First-principles data

Within ωB97M-V//ωB97X-D3(BJ), gaseous FeCpMe(CO)2 (name: dicarbonyl(cyclopentadienyl)(methyl)iron) is found to have a Fe 3d character of the orbital vacated on vertical ionization of 82 %, a C 2p character of the orbital vacated on vertical ionization of 11 % and a hole-orbital RMS radius (vertical ionisation) of 1.2 angstrom.